Relaxed structures from a DFT study of these cases:
- tricarbonyl(trimethylenemethane)ruthenium adsorbed on a full inhibitor layer of aniline (bound by aniline → C6H6N* + ½ H2; 3.0 per nm²) on bare Rh(111)
- the reaction Ru(tmm)(CO)3 → C7H5O3Ru* + H* (by C-H scission; Ru(tmm)(CO)3 = tricarbonyl(trimethylenemethane)ruthenium) at a full inhibitor layer of aniline (bound by aniline → C6H6N* + ½ H2; 3.0 per nm²) on bare Rh(111)
- the reaction [C6H6N]* + Ru(tmm)(CO)3 → [C6H6N]Ru(tmm)(CO)2* + CO (Ru(tmm)(CO)3 = tricarbonyl(trimethylenemethane)ruthenium) at a full inhibitor layer of aniline (bound by aniline → C6H6N* + ½ H2; 3.0 per nm²) on bare Rh(111)
- tricarbonyl(trimethylenemethane)ruthenium adsorbed on a full inhibitor layer of aniline (bound by aniline → C6H6N* + ½ H2; 3.0 per nm²), less one molecule per cell, on bare Rh(111)
- the reaction [C6H6N]* + Ru(tmm)(CO)3 → [C6H6N]Ru(tmm)(CO)2* + CO (Ru(tmm)(CO)3 = tricarbonyl(trimethylenemethane)ruthenium) at a full inhibitor layer of aniline (bound by aniline → C6H6N* + ½ H2; 3.0 per nm²), less one molecule per cell, on bare Rh(111)
- the reaction Ru(tmm)(CO)3 → C7H5O3Ru* + H* (by C-H scission; Ru(tmm)(CO)3 = tricarbonyl(trimethylenemethane)ruthenium) at a full inhibitor layer of aniline (bound by aniline → C6H6N* + ½ H2; 3.0 per nm²), less one molecule per cell, on bare Rh(111)

They can include metastable forms and reference structures, such as a clean host or a free molecule. Learned potentials proposed many of the starting structures, and made any amorphous part.

A slab (C19H18N2O3Rh64Ru, net moment 6.9 μB), relaxed in r2SCAN+rVV10 with the first 32 atoms held:
107
Lattice="10.7142 0 0 -5.3571 9.2788 0 0 0 27.5" pbc="T T F"
Rh 0 1.546 6
Rh 2.679 1.546 6
Rh 5.357 1.546 6
Rh 8.036 1.546 6
Rh -1.339 3.866 6
Rh 1.339 3.866 6
Rh 4.018 3.866 6
Rh 6.696 3.866 6
Rh -2.679 6.186 6
Rh 0 6.186 6
Rh 2.679 6.186 6
Rh 5.357 6.186 6
Rh -4.018 8.506 6
Rh -1.339 8.506 6
Rh 1.339 8.506 6
Rh 4.018 8.506 6
Rh 1.339 0.773 8.187
Rh 4.018 0.773 8.187
Rh 6.696 0.773 8.187
Rh 9.375 0.773 8.187
Rh 0 3.093 8.187
Rh 2.679 3.093 8.187
Rh 5.357 3.093 8.187
Rh 8.036 3.093 8.187
Rh -1.339 5.413 8.187
Rh 1.339 5.413 8.187
Rh 4.018 5.413 8.187
Rh 6.696 5.413 8.187
Rh -2.679 7.732 8.187
Rh 0 7.732 8.187
Rh 2.679 7.732 8.187
Rh 5.357 7.732 8.187
Rh 8.045 0.001 10.344
Rh 1.334 2.324 10.322
Rh 4.013 2.331 10.338
Rh 6.684 2.324 10.341
Rh 9.364 2.329 10.316
Rh -2.69 4.657 10.339
Rh 6.692 6.956 10.342
Rh -2.674 9.277 10.34
Rh 5.347 9.27 10.32
Rh 2.664 4.641 10.355
Rh 5.333 4.636 10.369
Rh -0.001 4.654 10.365
Rh -1.336 6.951 10.393
Rh 1.342 6.964 10.386
Rh 4.017 6.953 10.382
Rh -0.022 9.277 10.354
Rh -0.045 1.559 12.438
Rh 2.701 1.554 12.435
Rh -1.387 3.863 12.488
Rh 6.679 3.871 12.472
Rh 2.714 6.165 12.54
Rh 5.374 6.204 12.543
Rh 1.348 8.507 12.494
Rh -4.023 8.583 12.506
Rh 5.36 1.537 12.574
Rh 8.003 1.555 12.618
Rh 1.283 3.816 12.592
Rh -2.662 6.138 12.626
Rh 0.026 6.239 12.618
Rh -1.403 8.496 12.606
Rh 4.043 8.52 12.582
Rh 4.031 3.841 12.689
H 9.342 2.344 13.52
C 6.764 0.855 14.031
H 1.557 8.98 14.218
C 5.852 6.688 14.55
C 5.879 8.142 14.535
C 1.763 3.041 14.593
C 0.906 4.161 14.642
C 2.867 5.689 14.641
C 7.114 5.996 14.65
C -2.304 8.117 14.612
N 4.631 8.734 14.572
C -3.573 8.825 14.586
H 10.068 0.458 14.743
C 3.198 3.198 14.665
C 3.735 4.509 14.721
C 1.439 5.495 14.664
N 0.522 6.482 14.7
C -2.364 6.672 14.698
H 1.005 7.373 14.791
H 1.798 0.565 14.94
H 1.317 2.101 14.867
H -0.131 4.044 14.936
H 3.79 2.368 15.039
H 7.079 4.979 15.01
H 7.36 3.217 15.14
H -1.489 6.169 15.079
H 3.225 6.628 15.055
H -1.484 8.609 15.131
H 4.71 4.6 15.175
H 5.053 6.315 15.169
C 6.289 1.368 15.295
C 6.747 2.628 15.813
H 0.179 8.754 16.101
C 5.751 0.514 16.325
H 6.116 3.171 16.509
Ru 7.84 0.991 16.804
C 9.602 1.746 16.857
H 5.076 0.965 17.046
O -0.07 2.208 17.007
C 3.068 8.48 17.234
O 3.377 7.424 17.557
C 7.39 1.505 18.538
O 7.11 1.812 19.607

A slab (C19H18N2O3Rh64Ru, net moment 7 μB), relaxed in r2SCAN+rVV10 with the first 32 atoms held:
107
Lattice="10.7142 0 0 -5.3571 9.2788 0 0 0 27.5" pbc="T T F"
Rh 0 1.546 6
Rh 2.679 1.546 6
Rh 5.357 1.546 6
Rh 8.036 1.546 6
Rh -1.339 3.866 6
Rh 1.339 3.866 6
Rh 4.018 3.866 6
Rh 6.696 3.866 6
Rh -2.679 6.186 6
Rh 0 6.186 6
Rh 2.679 6.186 6
Rh 5.357 6.186 6
Rh -4.018 8.506 6
Rh -1.339 8.506 6
Rh 1.339 8.506 6
Rh 4.018 8.506 6
Rh 1.339 0.773 8.187
Rh 4.018 0.773 8.187
Rh 6.696 0.773 8.187
Rh 9.375 0.773 8.187
Rh 0 3.093 8.187
Rh 2.679 3.093 8.187
Rh 5.357 3.093 8.187
Rh 8.036 3.093 8.187
Rh -1.339 5.413 8.187
Rh 1.339 5.413 8.187
Rh 4.018 5.413 8.187
Rh 6.696 5.413 8.187
Rh -2.679 7.732 8.187
Rh 0 7.732 8.187
Rh 2.679 7.732 8.187
Rh 5.357 7.732 8.187
Rh 8.042 0.006 10.349
Rh 1.333 2.325 10.318
Rh 4.017 2.331 10.341
Rh 6.682 2.325 10.349
Rh 9.357 2.326 10.319
Rh -2.688 4.654 10.345
Rh 6.691 6.954 10.341
Rh -2.676 9.277 10.337
Rh 5.345 9.272 10.319
Rh 2.664 4.642 10.354
Rh 5.333 4.637 10.371
Rh -0.001 4.657 10.358
Rh -1.338 6.951 10.392
Rh 1.343 6.963 10.381
Rh 4.017 6.954 10.384
Rh -0.022 9.276 10.355
Rh -0.052 1.557 12.415
Rh 2.695 1.554 12.433
Rh -1.358 3.862 12.475
Rh 6.667 3.881 12.494
Rh 2.714 6.167 12.538
Rh 5.372 6.208 12.544
Rh 1.347 8.508 12.493
Rh -4.027 8.582 12.506
Rh 5.343 1.528 12.571
Rh 1.273 3.808 12.587
Rh -2.663 6.151 12.631
Rh 0.025 6.24 12.605
Rh -1.405 8.497 12.6
Rh 4.045 8.534 12.585
Rh 8.016 1.542 12.661
Rh 4.023 3.841 12.686
H 8.089 3.106 13.501
C 6.771 0.8 14.061
H 1.638 8.945 14.238
C 5.88 8.15 14.534
C 1.725 3.044 14.593
C 0.875 4.17 14.627
C 1.421 5.498 14.65
C 2.851 5.685 14.637
C 5.854 6.695 14.553
C -2.301 8.133 14.608
N 4.633 8.745 14.575
C -3.573 8.836 14.582
C 3.161 3.192 14.661
C 3.71 4.5 14.716
C 7.12 6.011 14.661
N 0.514 6.492 14.683
C -2.361 6.69 14.7
H 10.067 0.469 14.757
H 1.008 7.378 14.759
H 1.797 0.579 14.929
H 1.272 2.107 14.874
H -0.165 4.064 14.913
H 3.747 2.359 15.033
H 7.099 4.998 15.033
H -1.484 6.189 15.079
H 3.212 6.618 15.061
H -1.483 8.629 15.124
H 6.918 3.268 15.181
H 4.684 4.588 15.175
H 5.053 6.318 15.17
C 6.148 1.266 15.28
C 6.421 2.564 15.832
H 0.248 8.571 16.084
C 5.704 0.347 16.302
H 5.714 2.979 16.543
Ru 7.73 1.054 16.754
C 9.406 1.984 16.803
H 4.984 0.722 17.023
O -0.31 2.53 16.968
C 3.139 8.609 17.163
O 3.545 7.589 17.493
C 7.264 1.492 18.505
O 6.962 1.762 19.577

A slab (C19H18N2O3Rh64Ru, net moment 6.8 μB), relaxed in r2SCAN+rVV10 with the first 32 atoms held:
107
Lattice="10.7142 0 0 -5.3571 9.2788 0 0 0 27.5" pbc="T T F"
Rh 0 1.546 6
Rh 2.679 1.546 6
Rh 5.357 1.546 6
Rh 8.036 1.546 6
Rh -1.339 3.866 6
Rh 1.339 3.866 6
Rh 4.018 3.866 6
Rh 6.696 3.866 6
Rh -2.679 6.186 6
Rh 0 6.186 6
Rh 2.679 6.186 6
Rh 5.357 6.186 6
Rh -4.018 8.506 6
Rh -1.339 8.506 6
Rh 1.339 8.506 6
Rh 4.018 8.506 6
Rh 1.339 0.773 8.187
Rh 4.018 0.773 8.187
Rh 6.696 0.773 8.187
Rh 9.375 0.773 8.187
Rh 0 3.093 8.187
Rh 2.679 3.093 8.187
Rh 5.357 3.093 8.187
Rh 8.036 3.093 8.187
Rh -1.339 5.413 8.187
Rh 1.339 5.413 8.187
Rh 4.018 5.413 8.187
Rh 6.696 5.413 8.187
Rh -2.679 7.732 8.187
Rh 0 7.732 8.187
Rh 2.679 7.732 8.187
Rh 5.357 7.732 8.187
Rh 2.685 0.003 10.337
Rh 1.334 2.332 10.319
Rh 4.017 2.34 10.341
Rh 6.688 2.329 10.342
Rh 9.361 2.328 10.316
Rh 6.696 6.955 10.347
Rh 2.689 9.257 10.35
Rh 5.352 9.276 10.325
Rh 2.664 4.641 10.359
Rh -2.686 4.654 10.353
Rh 0.005 4.665 10.361
Rh 5.326 4.65 10.362
Rh 1.35 6.948 10.355
Rh -1.335 6.952 10.391
Rh 4.028 6.962 10.393
Rh -0.007 9.272 10.35
Rh -0.03 1.555 12.419
Rh 2.686 1.561 12.437
Rh 5.33 1.528 12.481
Rh 6.668 3.842 12.548
Rh -1.372 3.851 12.525
Rh 2.717 6.183 12.523
Rh 5.387 6.215 12.546
Rh -4.03 8.575 12.514
Rh 1.344 8.551 12.465
Rh 8.018 1.528 12.575
Rh 1.257 3.819 12.616
Rh -2.659 6.173 12.622
Rh 0.031 6.268 12.603
Rh -1.371 8.521 12.613
Rh 4.014 3.848 12.681
Rh 4.001 8.553 12.665
C 8.011 3.026 13.897
C 5.947 8.183 14.542
C 1.455 5.6 14.636
C 2.889 5.737 14.595
C 5.899 6.731 14.554
C -2.236 8.14 14.615
C -3.502 8.861 14.574
C 1.703 3.131 14.653
C 3.143 3.246 14.692
C 0.875 4.278 14.659
C 3.725 4.538 14.708
C 7.147 6.028 14.672
N 0.586 6.631 14.652
C -2.324 6.695 14.699
H 1.095 7.516 14.747
N 4.704 8.799 14.726
H 10.187 0.534 14.751
H 1.872 0.605 14.921
H 1.238 2.205 14.963
H -0.161 4.197 14.974
H 3.267 6.675 14.993
H 3.718 2.407 15.07
O 8.021 3.112 15.09
H 7.113 5.017 15.05
H -1.459 6.181 15.088
H 4.7 4.616 15.171
H 5.089 6.357 15.158
H -1.415 8.609 15.158
H 7.411 0.851 15.805
H -1.138 2.088 16.259
C 7.54 0.367 16.767
Ru 4.159 8.571 16.95
C 9.652 1.524 17.18
H 1.335 9.093 17.154
C 3.526 6.839 17.306
C 5.913 8.184 17.512
C 8.471 0.912 17.702
O 3.129 5.828 17.701
H -0.304 1.849 17.883
O -3.742 7.978 17.918
C 8.734 0.059 18.832
H 2.564 8.749 19.24
H 9.495 0.359 19.542

A slab (C18H18N2O2Rh64Ru, net moment 6.2 μB), relaxed in r2SCAN+rVV10 with the first 32 atoms held:
105
Lattice="10.7142 0 0 -5.3571 9.2788 0 0 0 27.5" pbc="T T F"
Rh 0 1.546 6
Rh 2.679 1.546 6
Rh 5.357 1.546 6
Rh 8.036 1.546 6
Rh -1.339 3.866 6
Rh 1.339 3.866 6
Rh 4.018 3.866 6
Rh 6.696 3.866 6
Rh -2.679 6.186 6
Rh 0 6.186 6
Rh 2.679 6.186 6
Rh 5.357 6.186 6
Rh -4.018 8.506 6
Rh -1.339 8.506 6
Rh 1.339 8.506 6
Rh 4.018 8.506 6
Rh 1.339 0.773 8.187
Rh 4.018 0.773 8.187
Rh 6.696 0.773 8.187
Rh 9.375 0.773 8.187
Rh 0 3.093 8.187
Rh 2.679 3.093 8.187
Rh 5.357 3.093 8.187
Rh 8.036 3.093 8.187
Rh -1.339 5.413 8.187
Rh 1.339 5.413 8.187
Rh 4.018 5.413 8.187
Rh 6.696 5.413 8.187
Rh -2.679 7.732 8.187
Rh 0 7.732 8.187
Rh 2.679 7.732 8.187
Rh 5.357 7.732 8.187
Rh 2.689 0.002 10.341
Rh 1.342 2.329 10.319
Rh 4.013 2.34 10.343
Rh 6.681 2.329 10.335
Rh 9.366 2.331 10.305
Rh -2.687 4.659 10.344
Rh 6.693 6.957 10.348
Rh -5.355 9.273 10.321
Rh 2.667 4.642 10.363
Rh 5.329 4.646 10.38
Rh 0.005 4.66 10.367
Rh 1.349 6.948 10.358
Rh -1.337 6.953 10.392
Rh 4.026 6.959 10.396
Rh -0.013 9.269 10.353
Rh 2.688 9.264 10.356
Rh -0.052 1.571 12.408
Rh 2.693 1.557 12.441
Rh 5.362 1.541 12.485
Rh 8.018 1.561 12.478
Rh -1.384 3.845 12.463
Rh 6.691 3.826 12.484
Rh 2.715 6.182 12.542
Rh 1.343 8.545 12.469
Rh -4.021 8.57 12.514
Rh 1.264 3.809 12.624
Rh -2.664 6.134 12.623
Rh 5.375 6.219 12.562
Rh 0.032 6.256 12.604
Rh -1.368 8.508 12.614
Rh 4.002 8.563 12.645
Rh 4.022 3.847 12.714
C 5.968 8.188 14.527
H 10.329 0.613 14.558
C 1.729 3.098 14.646
C 1.434 5.564 14.647
C 2.867 5.732 14.631
C 5.865 6.738 14.572
C -2.223 8.065 14.619
C -3.462 8.825 14.58
N 4.752 8.894 14.629
C 3.169 3.242 14.701
C 0.88 4.231 14.658
C 3.723 4.547 14.737
C 7.098 5.987 14.66
C -2.351 6.619 14.695
N 0.546 6.579 14.656
H 1.043 7.466 14.755
H 1.949 0.571 14.917
H 6.833 0.355 15.007
H 1.281 2.164 14.954
H -0.158 4.128 14.958
H 7.035 4.957 15.003
H 3.217 6.674 15.044
H 8.461 2.196 15.106
H 3.753 2.413 15.089
H -1.497 6.083 15.077
H 4.692 4.641 15.208
H 5.048 6.4 15.19
H -1.384 8.508 15.156
C 6.992 0.176 16.073
C 8.589 1.999 16.173
H 0.935 8.79 16.568
Ru 3.814 9.147 16.635
H -1.59 2.754 16.74
C 7.604 1.21 16.842
C 3.721 7.398 17.314
C 0.126 0.235 17.413
O 3.627 6.365 17.819
O 1.114 0.515 17.937
C 7.952 0.829 18.183
H 7.297 0.152 18.717
H 8.499 1.534 18.798
